Computed values

dehydrated amorphous SiO₂ surface exposing strained silicon atoms and bearing 1.4 free OH groups per square nanometer, C atom (bonded to O and 2 C) of intact adsorbed acetone, coverage 0.69 per nm²
functional: r2SCAN on r2SCAN+rVV10 geometries
remark: one small patch, and a learned potential made the glass; the surface is metastable, as it has a lower form; at best metastable, as a reacted form is lower
initial-state Bader charge of C (no core hole): 0.82 e